Computed values

[r²SCAN on HSE06 geometries] tetragonal SrTiO3, Ir dopant on a Ti site (IrTi), charge +2, spin 3/2, about C1 symmetry, nucleus: Ir with 6 O at 1.89 to 1.92 Å, part of the defect and with the most spin (remark: transition-metal guests' couplings missed their lab check; some of the distortion may be the host's own; the orbital term is left out, and may be large; the isotropic part lacks core polarization; in a test radical the isotropic part was over 25% off the all-electron value): anisotropic ¹⁹³Ir hyperfine constant b (A∥ = a + 2b) = 0.04 MHz